Simulation summary

| compound | space group | method | result |
|---|---|---|---|
| AgScSe₃Zn | #160 | DFT (r2SCAN) | ferroelectric double-well depth 0.8 meV/atom; barrier height ΔE for switching the polarization from +P to −P 12.3 meV/atom |
| calcium bromide chloride | #61 | r2SCAN+rVV10, an upper bound | ferroelectric double-well depth 0.0 meV/atom; barrier height ΔE for switching the polarization from +P to −P 0.0 meV/atom |
| Br₃ClCuLi₃ | #156 | r2SCAN+rVV10 | ferroelectric double-well depth 33.4 meV/atom; barrier height ΔE for switching the polarization from +P to −P 33.4 meV/atom |
| LiO₅SiTa | #9 | r2SCAN, an upper bound | ferroelectric double-well depth -4.9 meV/atom; barrier height ΔE for switching the polarization from +P to −P 5.8 meV/atom |
| Li₂NaNbSe₄ | #121 | r2SCAN+rVV10, an upper bound | ferroelectric double-well depth 0.0 meV/atom; barrier height ΔE for switching the polarization from +P to −P 0.0 meV/atom |
| F₃Ge | #2 | r2SCAN, an upper bound | ferroelectric double-well depth 0.0 meV/atom; barrier height ΔE for switching the polarization from +P to −P 0.0 meV/atom |
| sodium dititanate | #12 | r2SCAN, an upper bound | ferroelectric double-well depth 0.0 meV/atom; barrier height ΔE for switching the polarization from +P to −P 0.0 meV/atom |
| Br₂CaClTl | #38 | r2SCAN+rVV10, an upper bound | ferroelectric double-well depth 17.4 meV/atom; barrier height ΔE for switching the polarization from +P to −P 17.4 meV/atom |
| Na2Sn(OH)6 | R-3 | r2SCAN+rVV10 | ferroelectric double-well depth 0.0 meV/atom; barrier height ΔE for switching the polarization from +P to −P 0.0 meV/atom |
| CsLaSe₄Sn | #4 | r2SCAN+rVV10 | ferroelectric double-well depth 10.6 meV/atom; barrier height ΔE for switching the polarization from +P to −P 10.6 meV/atom |
| Ag₂S₄SbTm | #5 | r2SCAN+rVV10 | ferroelectric double-well depth -0.7 meV/atom |
| Cd₇MgO₈ | #156 | DFT (r2SCAN) | ferroelectric double-well depth -12.2 meV/atom; barrier height ΔE for switching the polarization from +P to −P 12.1 meV/atom |
| MnNiO₆Sc₂ | #146 | r2SCAN+U, an upper bound | ferroelectric double-well depth 57.0 meV/atom; barrier height ΔE for switching the polarization from +P to −P 116.6 meV/atom |
| DyO₆Pb₂Ta | #5 | PBEsol, an upper bound | ferroelectric double-well depth 3.0 meV/atom; barrier height ΔE for switching the polarization from +P to −P 3.0 meV/atom |